r2SCAN predicts that Zr3Mn2Ga (P4/mmm, tetragonal) has an ε2^inter(0.5 eV) of 59, an ε2^inter(0.75 eV) of 46, an ε2^inter(1 eV) of 40, an ε2^inter(1.25 eV) of 34, an ε2^inter(1.5 eV) of 39 and an ε2^inter(2 eV) of 25.
r2SCAN predicts that La3Pt2Sn4 (C2/m, monoclinic) has an ε2^inter(0.5 eV) of 44, an ε2^inter(0.75 eV) of 33, an ε2^inter(1 eV) of 26, an ε2^inter(1.25 eV) of 19, an ε2^inter(1.5 eV) of 18 and an ε2^inter(2 eV) of 15.